Q: What does r²SCAN with hybrid band edges give for amorphous Si0.9B0.1O1.95 on InAs (remark: a learned potential made the glass; this method failed its lab check)?
A: The CBO (barrier for electrons) is 5.255 eV and the VBO (barrier for holes) is 4.529 eV.

Q: What does r²SCAN+rVV10 with HSE06 band edges give for Ir(111) on Ta₂O₅(110) (B-type pentoxide type)?
A: The Schottky barrier to the conduction band is 2.17 eV.

Task: estimate the r²SCAN with HSE06 band edges result for Os on an AlP(110) substrate (remark: this method failed a lab check: a barrier's change between two contacts on one III–V crystal; this method failed a lab check: a barrier's change between two nitrides or other such compounds on Si or Ge).
Answer: Schottky barrier to the conduction band 0.43 eV and Schottky barrier to the valence band 1.83 eV

Q: What does r²SCAN+rVV10 with HSE06 band edges give for the Hf(0001)/single-layer HfS₂ contact (remark: the sheet didn't stay whole; this method failed a lab check: a barrier's change between two contacts, against spectra)?
A: The Schottky barrier to the conduction band is 0.493 eV and the Schottky barrier to the valence band is 1.56 eV.

Task: estimate the r²SCAN with HSE06 band edges result for PtIn₂ on a ZnTe(110) substrate (remark: this method failed its lab check).
Answer: Schottky barrier to the conduction band 1.03 eV and Schottky barrier to the valence band 0.93 eV

Q: What does r²SCAN+rVV10 with HSE06 band edges give for Fd-3m ZrMo2(110) on F-43m BP(110) (remark: this method failed a lab check: a barrier's change between two metals on one substrate)?
A: The Schottky barrier to the conduction band is 0.73 eV and the Schottky barrier to the valence band is 1.22 eV.

Task: estimate the r²SCAN with hybrid band edges result for a-Y₀.₉Ta₀.₁O₁.₆/GaN (remark: a learned potential made the glass; this method failed a lab check: barrier for electrons).
Answer: CBO (barrier for electrons) 1.385 eV

Q: What does r²SCAN+rVV10 with HSE06 band edges give for CoAl(110) on Sr-terminated SrZrO₃(101) (orthorhombic perovskite type)?
A: The Schottky barrier to the conduction band is 1.45 eV.

Task: estimate the r²SCAN with HSE06 band edges result for LaPd3 on BAs(001) (remark: this method failed its lab check).
Answer: Schottky barrier to the conduction band 1.46 eV and Schottky barrier to the valence band 0.30 eV

Q: What does r²SCAN with HSE06 band edges give for Sr on a β-Ga₂O₃(001) substrate (remark: this method failed its lab check)?
A: The Schottky barrier to the conduction band is 0.50 eV and the Schottky barrier to the valence band is 3.69 eV.

Task: estimate the r²SCAN with HSE06 band edges result for TaIr on a Ge(110) substrate (remark: this method failed its lab check).
Answer: Schottky barrier to the conduction band 0.51 eV and Schottky barrier to the valence band 0.15 eV

Task: estimate the r²SCAN+rVV10 with HSE06 band edges result for Hf₅Te₄(110) [I4/m] on top of ZnO(112̄0) [P6₃mc] (remark: this method failed a lab check: a barrier's change between two metals on one substrate).
Answer: Schottky barrier to the conduction band -0.10 eV and Schottky barrier to the valence band 2.62 eV

Task: estimate the r²SCAN+rVV10 with HSE06 band edges result for Ti(0001) on Si₂N₂O(010) (sinoite type).
Answer: Schottky barrier to the conduction band 3.05 eV

Task: estimate the r²SCAN with HSE06 band edges result for Mo₃Ge on a Ge(111) substrate.
Answer: Schottky barrier to the conduction band 0.76 eV and Schottky barrier to the valence band -0.11 eV

Task: estimate the r²SCAN+rVV10 with HSE06 band edges result for R-3m Pt3Te4(0001) on I41/amd ZrSiO4(100) (remark: this method failed a lab check: a barrier's change between two metals on one substrate).
Answer: Schottky barrier to the conduction band 2.32 eV and Schottky barrier to the valence band 4.17 eV

Task: estimate the hybrid DFT (HSE06) result for interstitial F at the CoSi₂(001)/Si₀.₅Ge₀.₅(001) interface (at a coverage of 1.62 × 10¹⁴ atoms cm⁻²) (remark: another sort of site lies lower; a lone dopant may differ; an idealized interface; the same calculation in r2SCAN failed its lab check).
Answer: electron Schottky barrier height 0.46 eV and hole Schottky barrier height 0.47 eV

Task: estimate the r²SCAN with HSE06 band edges result for ScNi on an AlSb(001) substrate (remark: this method failed its lab check).
Answer: Schottky barrier to the conduction band 0.68 eV and Schottky barrier to the valence band 0.89 eV

Task: estimate the r²SCAN+rVV10 with HSE06 band edges result for Mo(110) on Al₂O₃(011̄2) (corundum structure).
Answer: Schottky barrier to the conduction band 3.68 eV

Task: estimate the r²SCAN+rVV10 with HSE06 band edges result for PtCoO₂(011̄2) [R3̄m] on top of HfO₂(111̄) [P2₁/c] (remark: this method failed a lab check: a barrier's change between two metals on one substrate).
Answer: Schottky barrier to the conduction band 2.61 eV and Schottky barrier to the valence band 3.05 eV

Task: estimate the r²SCAN+rVV10 with HSE06 band edges result for P4/mbm Ta3B2(110) on Pnma YScO3(100) (remark: this method failed a lab check: a barrier's change between two metals on one substrate).
Answer: Schottky barrier to the conduction band 2.03 eV and Schottky barrier to the valence band 4.28 eV

Task: estimate the r²SCAN+rVV10 with HSE06 band edges result for Pm-3m LiTl(110) on F-43m AlSb(110) (remark: this method failed a lab check: a barrier's change between two metals on one substrate).
Answer: Schottky barrier to the conduction band 0.96 eV and Schottky barrier to the valence band 0.59 eV

Q: What does r²SCAN+rVV10 with HSE06 band edges give for Pm-3m ScPt(111) on R-3m BaGeF6(11-20) (remark: this method failed a lab check: a barrier's change between two metals on one substrate)?
A: The Schottky barrier to the conduction band is 2.04 eV and the Schottky barrier to the valence band is 6.52 eV.

Q: What does r²SCAN+rVV10 with HSE06 band edges give for MgPd(110) [Pm3̄m] on top of AgInTe₂(110) [I4̄2d] (remark: this method failed a lab check: a barrier's change between two metals on one substrate)?
A: The Schottky barrier to the conduction band is 0.13 eV and the Schottky barrier to the valence band is 0.67 eV.

Task: estimate the r²SCAN+rVV10 with HSE06 band edges result for the Ru(101̄0)/single-layer PtS₂ contact (remark: the sheet didn't stay whole; this method failed a lab check: a barrier's change between two contacts, against spectra).
Answer: Schottky barrier to the conduction band 1.986 eV and Schottky barrier to the valence band 0.665 eV

Q: What does r²SCAN with HSE06 band edges give for NiSb₂ on an InAlAs₂(110) substrate (remark: this method failed its lab check)?
A: The Schottky barrier to the conduction band is 0.59 eV and the Schottky barrier to the valence band is 0.77 eV.

Q: What does r²SCAN with HSE06 band edges give for Zr6FeAl2 on BeTe(110) (remark: this method failed its lab check)?
A: The Schottky barrier to the conduction band is 1.42 eV and the Schottky barrier to the valence band is 0.99 eV.

Task: estimate the r²SCAN+rVV10 with HSE06 band edges result for Cu3Au(111) on TeO2(100) (paratellurite structure).
Answer: Schottky barrier to the conduction band 1.77 eV

Task: estimate the r²SCAN with HSE06 band edges result for LaPt₂ on a GaAs(001) substrate (remark: this method failed its lab check).
Answer: Schottky barrier to the conduction band 0.53 eV and Schottky barrier to the valence band 0.69 eV

Q: What does r²SCAN+rVV10 with HSE06 band edges give for Ti₃Al(101̄0) [P6₃/mmc] on top of MoTe₂(0001) [P6₃/mmc] (remark: this method failed a lab check: a barrier's change between two metals on one substrate)?
A: The Schottky barrier to the conduction band is 0.43 eV and the Schottky barrier to the valence band is 0.78 eV.

Q: What does hybrid DFT (HSE06) give for Zr in place of Ni at the interface of NiSi(001) on Si(001) (1.12×10¹⁴ per cm²) (remark: another sort of site lies lower; an idealized interface; the same calculation in r2SCAN failed its lab check)?
A: The electron Schottky barrier height is 0.78 eV and the hole Schottky barrier height is 0.37 eV.

Task: estimate the DFT (r2SCAN) result for Zr in place of Ni at the interface of NiSi0.5Ge0.5(010) on Si0.5Ge0.5(001) (1.62×10¹⁴ per cm²) (remark: another sort of site lies lower; a lone dopant may differ; an idealized interface; this method failed its lab check).
Answer: electron Schottky barrier height 0.39 eV and hole Schottky barrier height 0.21 eV

Q: What does r²SCAN with HSE06 band edges give for VSn₂ on a ZnO(0001̄) substrate (remark: this method failed its lab check)?
A: The Schottky barrier to the conduction band is 0.15 eV and the Schottky barrier to the valence band is 2.35 eV.